Calculated properties

* Cu₇Zn₉ (space group Pm3̄m, No. 221): r2SCAN bulk modulus 131 GPa
* Sc₃Ni₂Zn₃ (space group P6̄2m, No. 189): r2SCAN bulk modulus 95 GPa
* Nd₃Ga₅SiO₁₄ (space group P3, No. 143): r2SCAN bulk modulus 113 GPa
* Ba₄Se₃S (space group I4/mmm, No. 139): r²SCAN+rVV10 bulk modulus 42 GPa
* AgAl₅S₈ (space group F4̄3m, No. 216): r²SCAN+rVV10 bulk modulus 94 GPa
* ZrNi₂Zn₃ (space group P6/mmm, No. 191): r2SCAN bulk modulus 148 GPa
* MgNiSi₂ (space group P2₁/m, No. 11): r2SCAN bulk modulus 114 GPa
* Zn₃MnFe₈O₁₆ (space group R3m, No. 160): r²SCAN+U bulk modulus 181 GPa
* Zn₂TeS (space group I4̄2d, No. 122): r2SCAN bulk modulus 62 GPa
* ZrTe₃ (space group P2₁/m, No. 11): r²SCAN+rVV10 bulk modulus 34 GPa
* La₇Ni₃ (space group P6₃mc, No. 186): r2SCAN bulk modulus 42 GPa
* Ba₉Ca₃La₄Fe₈O₃₀ (space group P1, No. 1): r²SCAN+U bulk modulus 99 GPa